First-principles data

When Cl hopping between interstitial positions in ruthenium oxide (RuO2) (space group P4_2/mnm, tetragonal) (at rest Cl takes a site of O and pushes that atom out, in the fastest direction, along [001], under 1 bar each of HCl and H2, as if the solution stayed dilute and no compound formed) is calculated with r2SCAN + harmonic transition-state theory (remark: not checked against measurements; run without spin, though r2SCAN would give the crystal moments; one saddle of the network is mostly a move of host atoms, with an assumed prefactor; an unconverged hop may be higher; reaching this path from the most stable site may cost more), the log₁₀ of the permeability Φ (atoms m⁻¹ s⁻¹) at 100 °C is -79.6, the log₁₀ of the permeability Φ (atoms m⁻¹ s⁻¹) at 400 °C is -36.6 and the log₁₀ of the permeability Φ (atoms m⁻¹ s⁻¹) at 800 °C is -16.6.

We ran r2SCAN + harmonic transition-state theory on F hopping between interstitial positions in cobalt disilicide (CoSi2) (space group Fm-3m, cubic) (under 1 bar each of HF and H2, as if the solution stayed dilute and no compound formed) (remark: not checked against measurements; reaching this path from the most stable site may cost more) and found that its log₁₀ of the permeability Φ (atoms m⁻¹ s⁻¹) at 100 °C is -31.6, its log₁₀ of the permeability Φ (atoms m⁻¹ s⁻¹) at 400 °C is -9.4 and its log₁₀ of the permeability Φ (atoms m⁻¹ s⁻¹) at 800 °C is 1.0.